DFT results

r2SCAN+rVV10 predicts that a surface C atom (bonded to 3 H, and to C of the adsorbate; 1.7 Å below the adsorbate-free surface's top heavy atom) beside reacted butanal (turned into C5H11O (with CH3 from the slab, on Si)) on amorphous SiO2 with 4.1 Si-CH3 per nm² (coverage 0.69 per nm²) (remark: one small patch, and a learned potential made the glass; other products may be lower) has a d_C-H of 1.09 angstrom and a C–C bond distance to the adsorbed species of 1.52 angstrom.
transition-state theory on optB88-vdW//r2SCAN+rVV10 gives the reaction N-H* + Ru(EtCp)(NC4H4) → N-Ru(EtCp)* + pyrrole (Ru(EtCp)(NC4H4) = (ethylcyclopentadienyl)(pyrrolyl)ruthenium) on AlN(0001) with θ(NH2) = 0.75 and θ(NH3) = 0.25 per top-layer Al atom (1.00 nm² cell, gas at 10 Pa) (remark: not checked against measurements; other bonds change too; the polar slab has an unscreened field) an Arrhenius activation energy for desorption of the gaseous product at 250 °C of 0.58 eV and a log10 of the rate coefficient for desorption of the gaseous product in s⁻¹ at 250 °C of 10.2.
B2GP-PLYP-D3(BJ)//ωB97X-D3(BJ) predicts that the electron-attachment-induced fragmentation of vapor-phase GeFI3 into GeI3⁻ and neutral F (remark: not checked against measurements) has a thermochemical onset at 0 K of 1.06 eV.
r2SCAN on HSE06 geometries gives Ti on Si's site next to a vacancy of N in β-Si3N4 [P63/m] (charge 0, spin 1/2, on the N site with 3 Si at a mean 1.73 Å, about Cs symmetry, nucleus: N with 2 Si at 1.71 Å and 1 Ti at 2.00 Å, 2.0 Å from the atom with the most spin) (remark: in a test radical the isotropic part was over 25% off the all-electron value) a ¹⁴N Fermi contact hyperfine constant of 1.97 MHz and a nitrogen-14 anisotropic hyperfine parameter (A∥ − a)/2 of 2.77 MHz.
r2SCAN with semicore states predicts that an O atom (bonded to 1 Ga and 2 Zn at 1.86 to 1.96 Å) in InGaZnO4 (amorphous) (defect-free, quenched sample 4) (remark: such values missed their lab check; a learned potential made the glass) has a ¹⁷O quadrupole coupling constant (C_Q) of 5.53 MHz.
r2SCAN + spin-orbit coupling + Boltzmann transport with a constant relaxation time gives Li2AgSn [Fm-3m] (r2SCAN structure) (remark: the same calculation in r2SCAN missed its lab check on Hall coefficients for a constant mean free path; the lattice has imaginary phonons at 295 K in one or more functionals) an ordinary Hall coefficient for ωcτ ≪ 1 at 295 K (RH < 0 for electrons) of 0.326 ×10⁻¹⁰ m³/C.
r2SCAN meta-GGA gives Y-doped wurtzite Al0.75Sc0.25N with Y on 16.7% of cation sites ((0001) film at +1% biaxial strain, one quasi-random Al28Sc12Y8N48 cell) (remark: the same calculation in HSE06 missed its lab check) a calculated electronic band gap (counting any defect levels) of 3.29 eV.
HSE06 hybrid DFT predicts that PtGe2 [Pnnm] (r2SCAN structure, axes c < a < b) has a G/A (ballistic) across (001) of 0.414 ×10¹⁵ S/m², a G/A (ballistic) across (100) of 0.360 ×10¹⁵ S/m², a G/A (ballistic) across (010) of 0.495 ×10¹⁵ S/m², a G/A (ballistic) across (110) of 0.450 ×10¹⁵ S/m², a G/A (ballistic) across (101) of 0.409 ×10¹⁵ S/m² and a G/A (ballistic) across (011) of 0.431 ×10¹⁵ S/m².
PBEsol with a finer k-mesh on r2SCAN+rVV10 geometries predicts that a zero-bias MIM junction of FE HfO2(001) (Pca2_1) with Ir(111) on both sides (8 cation planes thick, fcc Ir strained to fit the film, abrupt single-domain model, polarization counted from cubic fluorite) (remark: the same calculation in HSE06 missed its lab check; the electrode is strained by up to 6.4%) has an electron Schottky barrier height with polarization pointing away from the interface of 2.52 eV, an electron barrier Φe at the interface with positive bound polarization charge of 2.57 eV, a p-type Schottky barrier with polarisation pointing away from the interface of 1.86 eV and a hole barrier Φh at the interface with positive bound polarization charge of 1.81 eV.
RPBE//rev-vdW-DF2 gives Mo(321) slab with a CH3O adsorbate layer (1.11 nm² cell) (remark: a forced packing, past saturation) a ΔEf per adsorbate at θ = 12.6 nm⁻² (ref. CH4(g), H2O(g), H2(g)) of 1.38 eV.
harmonic transition-state theory on RPBE//rev-vdW-DF2 gives the reaction COH* → OH* + C* on Si-terminated C54-TiSi2(111) a log10(k1/s⁻¹), forward step, T = 200 °C of 9.8, a log10(k1/s⁻¹), forward step, T = 300 °C of 10.2 and a log10(k1/s⁻¹), forward step, T = 400 °C of 10.6.
r2SCAN+rVV10 predicts that the band of the rock of BH2 bonded to two Ge (one mode per cell) at the reacting site after the step BH3(g) + H* → BH2* + H2(g) (at a surface Ge atom next to Ge) on Si(001)-(2×1) surface covered with adsorbed hydrogen (2.4 nm² cell) (remark: the product may have lower forms) has a harmonic wavenumber of 602 cm⁻¹ and a harmonic wavenumber ν̃ of the deuterated analogue (D instead of H) of 465 cm⁻¹.
transition-state theory on r2SCAN+rVV10 gives the reaction Hf(OtBu)4 → Hf(OtBu)3* + OtBu* (Hf(OtBu)4 = tetrakis(tert-butoxo)hafnium) at a full inhibitor layer of butanethiol (bound by BuSH → C4H9S* + ½ H2; 6.1 per nm²) on clean copper (111) surface (1.48 nm² cell, gas at 10 Pa) (remark: not checked against measurements; a higher saddle may lie on the way; a surface atom is drawn up, over an unknown barrier; an inhibitor lifts off the surface, over an unknown barrier; an unconfirmed saddle; includes a rearrangement of the surface; the inhibitors move aside, over an unknown barrier; with estimated vibrations) an Arrhenius activation energy referenced to the adsorbed state at 250 °C of 2.97 eV, a lg(A/s⁻¹) for the forward reaction of the adsorbed reactant, T = 250 °C of 12.7, a log10(k/s⁻¹) from the adsorbed state at 250 °C of -15.9 and a log10 of forward reaction events per site per second at 250 °C, disregarding the reverse reaction of -28.4.
ωB97M-V/SMD//B3LYP-D4 gives the aqueous cleavage of the Hf-N bond of Hf(OH)3-NH2 (a cluster model of the oxidised surface of a nitride of Hf) by water (3 further explicit waters, in pure water, hydrolysis) (remark: this method missed its lab check; the metal has fewer neighbors than in many solids, so may react far more easily than its film; the metal may hold too few waters; ωB97M-V's barriers on metals are below measured ones) a ΔG‡ at 25 °C (maximum rise in G from the reactants or any prior minimum) of 55.5 kJ/mol and a per-bond log10 TST rate (rate in s⁻¹) in water alone at T = 25 °C of 3.1.
rev-vdW-DF2 predicts that an adlayer of EtCp on Si-terminated CoSi2(111) (1.12 nm² cell) (remark: not checked against measurements) has a mean formation energy per adsorbate at 0.9 per nm², against CH4(g) and H2(g) of 6.31 eV, a mean formation energy per adsorbate at 1.8 per nm², against CH4(g) and H2(g) of 6.40 eV, a mean formation energy per adsorbate at 2.7 per nm², against CH4(g) and H2(g) of 6.42 eV and a mean formation energy per adsorbate at 3.6 per nm², against CH4(g) and H2(g) of 6.64 eV.
scalar-relativistic PBE0 gives an isolated pair of neutral Si and Ge atoms (lowest electronic state found, head-on collision, by centre-of-mass energy) (remark: not checked against measurements) a r_min(E = 1000 eV) of 0.4793 angstrom and a r_min(E = 3000 eV) of 0.3183 angstrom.
DD-r2SCAN predicts that a gold dopant on a hafnium site in m-HfO2 (net spin 0 μB at charge -1 and 1 μB at charge -2) (remark: the host also self-traps holes; such barriers missed their lab check, and real ones can be far lower) has a ΔEb for hole capture, q = -2 (classical, from potential energy curves along the configuration coordinate) of 1.32 eV and a Marcus barrier for hole capture in charge state -2 of 0.95 eV.
PBE0-D3(BJ) predicts that gaseous [BMe2Cl]2 has a total dipole moment of 0.09 D, a HOMO energy level of -8.29 eV, a calculated ε_LUMO − ε_HOMO of 7.50 eV, a zero-point correction of 411.3 kJ/mol, a S°_298 of 497 J/(mol K) and a harmonic wavenumber of the most intense infrared absorption of 1102 cm⁻¹.
GGA-PBEsol gives polar Pca2₁ ZrO2 containing Gd on 6.25% of cation sites together with compensating O-site vacancies on 1.56% of O sites (clamped to the polar phase's (111) plane at 0% biaxial strain, in its own lowest orientation, one quasi-random Zr30Gd2O63 cell) (remark: not checked against measurements) a min(apc, bpc, cpc) of 5.084 angstrom, an intermediate pseudocubic lattice constant of 5.116 angstrom and a long-axis lattice parameter of the pseudocubic cell of 5.260 angstrom.
PBE0-D3(BJ) predicts that the gas-phase reaction Ge(OMe)4 + H2O → Ge(OH)(OMe)3 + MeOH (remark: not checked against measurements) has a reaction enthalpy ΔHr at T = 298 K of 0.6 kJ/mol and a reaction entropy at 298 K and 1 bar of 28 J/(mol K).
HSE06 on r2SCAN geometries gives an O atom (bonded to 1 In, 1 Ga and 1 Zn; 3.81 Å from the defect) at an O vacancy holding two H (charge 0; as two H on metals; the missing O was bonded to 1 In, 2 Ga and 1 Zn; nearest metals Ga at 1.8 Å, Ga at 2.1 Å, In at 2.1 Å, Zn at 2.6 Å and Zn at 3.6 Å) in a-In–Ga–Zn–O with cation ratio In:Ga:Zn = 1:2:1 (remark: such values missed their lab check; a learned potential made the glass; the sign means little, as η is near 1) a ¹⁷O quadrupole coupling constant (C_Q) of 4.38 MHz.
harmonic transition-state theory on optB88-vdW//rev-vdW-DF2 gives SiH2OC(CH3)(CHC(CH3)(O))* → acac* + SiH2* on Ir(111) (acac: acetylacetonate) (remark: the same calculation in rev-vdW-DF2 missed its lab check on barriers; only an estimate, as no saddle converged; further bonds break past the saddle) a log10 of the reverse rate constant in s⁻¹ at 300 °C, per site at unit coverages of 13.0.
CCSD(T)//ωB97X-D3(BJ) predicts that the SnBrI + I⁺ + 2e⁻ channel in the electron ionization of gas-phase SnBrI2 (remark: not checked against measurements) has a thermochemical onset at 0 K of 11.13 eV.
RPBE gives fcc Ca [Fm-3m] (remark: not checked against measurements) a Fermi surface area (both spin channels included) of 24.4 Å⁻², a vF (Fermi-surface average) of 4.99 ×10⁵ m/s and a Fermi-level DOS per atom of 1.45 states/(eV atom).